Simulation summary

cubic yttrium oxide (space group Ia-3, #206), Hf_Y–Al_Y complex, charge 0, spin 1/2, on the Y site with 6 O at a mean 2.28 Å and the Y site with 6 O at a mean 2.28 Å, about C1 symmetry, nucleus: Y with 6 O at 2.30 to 2.36 Å, 3.77 Å from the atom with the most spin | DFT-HSE06 (remark: hardly checked against measurements for such a metal; the orbital term is left out, and may be large; the isotropic part lacks core polarization) | isotropic ⁸⁹Y hyperfine coupling a: -34.1 MHz | axial ⁸⁹Y hyperfine coupling b (A∥ = a + 2b): -3.34 MHz